DFT results

Crystal  Symmetry  Method  Result
rhombohedral SnGe7Te8  #160  r2SCAN+rVV10  shear modulus μ 26.7 GPa; Young's modulus E 64.2 GPa; ν 0.20; ρ 6.13 g cm⁻³; bulk modulus 32.6 GPa; universal anisotropy index A^U 2.7
orthorhombic La3PtAg2  #65  r2SCAN  electronic density of states N(EF) with SO coupling 0.85 per eV per atom
tetragonal BaAg2Sn2  #139  r2SCAN  Sn 5p electron count per atom (filled states) 3.3; mean energy of the filled tin 5p states measured from the Fermi level -2.24 eV
rhombohedral Zn2Ti3O8  #166  r2SCAN  K0 157 GPa